First-principles data

[PBEsol] Ge₃N₄ in P31c, neutral nitrogen vacancy (site 4 of 4), supercell of 28 atoms: mean outward shift of the defect site's first shell of neighbours = -0.093 Å, largest shift of a host atom = 0.093 Å